* gaseous CrO2(OiPr)2, name: diisopropoxodioxochromium: G0W0@ωB97X-D3(BJ)//ωB97X-D3(BJ) (remark: not checked against measurements) ionization energy of occupied level 13, counted from the highest, degenerate levels grouped 15.3 eV, ionization energy of occupied level 14, counted from the highest, degenerate levels grouped 15.3 eV, ionization energy of occupied level 15, counted from the highest, degenerate levels grouped 15.8 eV, ionization energy of occupied level 16, counted from the highest, degenerate levels grouped 16.9 eV, ionization energy of occupied level 17, counted from the highest, degenerate levels grouped 19.7 eV, ionization energy of occupied level 18, counted from the highest, degenerate levels grouped 22.8 eV